{"formula": "rhombohedral PdNi₈Y₃", "sg": "R3m", "xc": "r²SCAN", "electrons per atom (filled shells, Y 4d)": 2.3, "band centre from the Fermi level (filled shells, Y 4d) [eV]": -2.60, "electrons per atom (filled shells, Ni 3d)": 8.9, "band centre from the Fermi level (filled shells, Ni 3d) [eV]": -1.79, "electrons per atom (filled shells, Pd 4d)": 9.4, "band centre from the Fermi level (filled shells, Pd 4d) [eV]": -2.74}
{"formula": "cubic Al₁₆Fe₇Zr₆", "sg": "Fm-3m", "xc": "r²SCAN", "electrons per atom (filled shells, Zr 4d)": 3.2, "band centre from the Fermi level (filled shells, Zr 4d) [eV]": -1.78, "electrons per atom (filled shells, Fe 3d)": 6.9, "band centre from the Fermi level (filled shells, Fe 3d) [eV]": -2.08, "electrons per atom (filled shells, Al 3p)": 2.3, "band centre from the Fermi level (filled shells, Al 3p) [eV]": -3.46}
{"formula": "TiVRuSn", "sg": "F-43m", "xc": "r²SCAN", "electrons per atom (filled shells, Ti 3d)": 2.9, "band centre from the Fermi level (filled shells, Ti 3d) [eV]": -2.42, "electrons per atom (filled shells, V 3d)": 4.0, "band centre from the Fermi level (filled shells, V 3d) [eV]": -2.10, "electrons per atom (filled shells, Ru 4d)": 7.5, "band centre from the Fermi level (filled shells, Ru 4d) [eV]": -2.82}
{"formula": "tetragonal Fe₂Mn", "sg": "I4₁/amd", "xc": "r²SCAN", "electrons per atom (filled shells, Mn 3d)": 5.7, "band centre from the Fermi level (filled shells, Mn 3d) [eV]": -2.79, "electrons per atom (filled shells, Fe 3d)": 6.7, "band centre from the Fermi level (filled shells, Fe 3d) [eV]": -3.01}
{"formula": "hexagonal ScSrSi₄N₇", "sg": "P6₃mc", "xc": "r²SCAN", "electrons per atom (filled shells, Sc 3d)": 1.3, "band centre from the valence band top (filled shells, Sc 3d) [eV]": -3.02, "electrons per atom (filled shells, Si 3p)": 1.1, "band centre from the valence band top (filled shells, Si 3p) [eV]": -5.10, "electrons per atom (filled shells, N 2p)": 4.5, "band centre from the valence band top (filled shells, N 2p) [eV]": -3.45}
{"formula": "rhombohedral Co₆Nb₅Ta₂", "sg": "R-3m", "xc": "r²SCAN", "electrons per atom (filled shells, Ta 5d)": 4.1, "band centre from the Fermi level (filled shells, Ta 5d) [eV]": -2.36, "electrons per atom (filled shells, Nb 4d)": 4.3, "band centre from the Fermi level (filled shells, Nb 4d) [eV]": -2.33, "electrons per atom (filled shells, Co 3d)": 7.8, "band centre from the Fermi level (filled shells, Co 3d) [eV]": -2.31}
{"formula": "tetragonal MnBa₂Se₂F₂", "sg": "P-4m2", "xc": "r²SCAN", "electrons per atom (filled shells, Ba 5p)": 6.0, "band centre from the valence band top (filled shells, Ba 5p) [eV]": -12.02, "electrons per atom (filled shells, Mn 3d)": 5.4, "band centre from the valence band top (filled shells, Mn 3d) [eV]": -2.29, "electrons per atom (filled shells, Se 4p)": 5.2, "band centre from the valence band top (filled shells, Se 4p) [eV]": -1.47}
{"formula": "monoclinic Fe₂OF₃", "sg": "C2", "xc": "r²SCAN+U", "electrons per atom (filled shells, Fe 3d)": 5.9, "band centre from the valence band top (filled shells, Fe 3d) [eV]": -5.32, "electrons per atom (filled shells, O 2p)": 5.2, "band centre from the valence band top (filled shells, O 2p) [eV]": -3.79, "electrons per atom (filled shells, F 2p)": 5.7, "band centre from the valence band top (filled shells, F 2p) [eV]": -5.87}
{"formula": "orthorhombic ZrLaSb₃", "sg": "Pbcm", "xc": "r²SCAN+rVV10", "electrons per atom (filled shells, La 5d)": 2.2, "electrons per atom (filled shells, La 4f)": 0.2, "band centre from the Fermi level (filled shells, La 4f) [eV]": -1.63, "electrons per atom (filled shells, Zr 4d)": 3.1, "band centre from the Fermi level (filled shells, Zr 4d) [eV]": -2.03, "electrons per atom (filled shells, Sb 5s)": 1.6}
{"formula": "rhombohedral Ce₈C₃O₄N", "sg": "R-3m", "xc": "r²SCAN", "electrons per atom (filled shells, Ce 5d)": 1.8, "band centre from the Fermi level (filled shells, Ce 5d) [eV]": -2.73, "electrons per atom (filled shells, Ce 4f)": 1.1, "band centre from the Fermi level (filled shells, Ce 4f) [eV]": -0.69, "electrons per atom (filled shells, C 2p)": 3.0, "band centre from the Fermi level (filled shells, C 2p) [eV]": -1.62}
{"formula": "trigonal GaRaLiF₆", "sg": "P312", "xc": "r²SCAN", "electrons per atom (filled shells, Ga 4s)": 0.4, "band centre from the valence band top (filled shells, Ga 4s) [eV]": -4.33, "electrons per atom (filled shells, Ga 4p)": 0.6, "band centre from the valence band top (filled shells, Ga 4p) [eV]": -2.59, "electrons per atom (filled shells, F 2p)": 5.7, "band centre from the valence band top (filled shells, F 2p) [eV]": -1.18}
{"formula": "orthorhombic Bi₂Ga₂La₅", "sg": "Cmce", "xc": "r²SCAN+rVV10", "electrons per atom (filled shells, La 5d)": 2.0, "band centre from the Fermi level (filled shells, La 5d) [eV]": -1.71, "electrons per atom (filled shells, La 4f)": 0.1, "band centre from the Fermi level (filled shells, La 4f) [eV]": -1.20, "electrons per atom (filled shells, Ga 4s)": 1.2, "band centre from the Fermi level (filled shells, Ga 4s) [eV]": -5.63}
{"formula": "monoclinic PdMn₂Na₂O₆", "sg": "C2/m", "xc": "r²SCAN+U", "electrons per atom (filled shells, Mn 3d)": 4.9, "band centre from the valence band top (filled shells, Mn 3d) [eV]": -3.67, "electrons per atom (filled shells, Pd 4d)": 7.9, "band centre from the valence band top (filled shells, Pd 4d) [eV]": -4.25, "electrons per atom (filled shells, O 2p)": 5.0, "band centre from the valence band top (filled shells, O 2p) [eV]": -3.46}
{"formula": "Cs2La4Cu4S9", "sg": "C2/m", "xc": "r²SCAN+rVV10", "electrons per atom (filled shells, Cs 5p)": 6.0, "band centre from the valence band top (filled shells, Cs 5p) [eV]": -8.41, "electrons per atom (filled shells, La 5d)": 1.9, "electrons per atom (filled shells, La 4f)": 0.2, "band centre from the valence band top (filled shells, La 4f) [eV]": -1.89, "electrons per atom (filled shells, Cu 3d)": 9.7}
{"formula": "3R-Ta2CS2", "sg": "R-3m", "xc": "r²SCAN+rVV10", "electrons per atom (filled shells, Ta 5d)": 3.8, "electrons per atom (filled shells, C 2p)": 3.4, "band centre from the Fermi level (filled shells, C 2p) [eV]": -5.10, "electrons per atom (filled shells, S 3p)": 4.4, "band centre from the Fermi level (filled shells, S 3p) [eV]": -3.70}
{"formula": "Rb3Sc2CrS6", "sg": "C2/m", "xc": "r²SCAN", "electrons per atom (filled shells, Rb 4p)": 6.0, "band centre from the valence band top (filled shells, Rb 4p) [eV]": -10.91, "electrons per atom (filled shells, Sc 3d)": 1.6, "electrons per atom (filled shells, Cr 3d)": 4.6, "band centre from the valence band top (filled shells, Cr 3d) [eV]": -1.67, "electrons per atom (filled shells, S 3p)": 5.0}
{"formula": "tetragonal RuMnHf₂", "sg": "P4/mmm", "xc": "r²SCAN", "electrons per atom (filled shells, Hf 5d)": 3.0, "band centre from the Fermi level (filled shells, Hf 5d) [eV]": -2.53, "electrons per atom (filled shells, Mn 3d)": 5.8, "band centre from the Fermi level (filled shells, Mn 3d) [eV]": -2.19, "electrons per atom (filled shells, Ru 4d)": 7.4, "band centre from the Fermi level (filled shells, Ru 4d) [eV]": -2.78}
{"formula": "monoclinic C₈H₂Cl₅N", "sg": "P2₁/m", "xc": "r²SCAN+rVV10", "electrons per atom (filled shells, Cl 3p)": 5.0, "band centre from the valence band top (filled shells, Cl 3p) [eV]": -2.99}
{"formula": "tetragonal Ti₂LaSrO₆", "sg": "I-42m", "xc": "r²SCAN+U", "electrons per atom (filled shells, La 5d)": 1.1, "band centre from the Fermi level (filled shells, La 5d) [eV]": -6.14, "electrons per atom (filled shells, La 4f)": 0.2, "band centre from the Fermi level (filled shells, La 4f) [eV]": -4.92, "electrons per atom (filled shells, Ti 3d)": 2.0, "band centre from the Fermi level (filled shells, Ti 3d) [eV]": -5.44}
{"formula": "orthorhombic Sn₂In₃Mg₃", "sg": "Pmmm", "xc": "r²SCAN", "electrons per atom (filled shells, In 5s)": 1.4, "band centre from the Fermi level (filled shells, In 5s) [eV]": -5.06, "electrons per atom (filled shells, In 5p)": 2.3, "band centre from the Fermi level (filled shells, In 5p) [eV]": -3.53, "electrons per atom (filled shells, Sn 5s)": 1.6, "band centre from the Fermi level (filled shells, Sn 5s) [eV]": -6.99}
{"formula": "rhombohedral BaNi₂As₂O₈", "sg": "R-3", "xc": "r²SCAN+U", "electrons per atom (filled shells, As 4p)": 1.2, "band centre from the valence band top (filled shells, As 4p) [eV]": -4.89, "electrons per atom (filled shells, O 2p)": 5.1, "band centre from the valence band top (filled shells, O 2p) [eV]": -2.70}
{"formula": "MnFe2Ni", "sg": "I4/mmm", "xc": "r²SCAN", "electrons per atom (filled shells, Mn 3d)": 5.6, "band centre from the Fermi level (filled shells, Mn 3d) [eV]": -3.51, "electrons per atom (filled shells, Fe 3d)": 6.7, "band centre from the Fermi level (filled shells, Fe 3d) [eV]": -3.05, "electrons per atom (filled shells, Ni 3d)": 8.8, "band centre from the Fermi level (filled shells, Ni 3d) [eV]": -2.39}
{"formula": "orthorhombic PtFeMg₄La₂", "sg": "Amm2", "xc": "r²SCAN", "electrons per atom (filled shells, La 5d)": 2.8, "band centre from the Fermi level (filled shells, La 5d) [eV]": -1.80, "electrons per atom (filled shells, La 4f)": 0.2, "band centre from the Fermi level (filled shells, La 4f) [eV]": -1.43, "electrons per atom (filled shells, Fe 3d)": 6.8, "band centre from the Fermi level (filled shells, Fe 3d) [eV]": -2.34}
{"formula": "tetragonal Cu₂Ti₂GeSiAs₂", "sg": "P-4m2", "xc": "r²SCAN", "electrons per atom (filled shells, Ti 3d)": 3.0, "band centre from the Fermi level (filled shells, Ti 3d) [eV]": -2.39, "electrons per atom (filled shells, Cu 3d)": 9.7, "band centre from the Fermi level (filled shells, Cu 3d) [eV]": -3.72, "electrons per atom (filled shells, Ge 4s)": 1.3, "band centre from the Fermi level (filled shells, Ge 4s) [eV]": -9.36}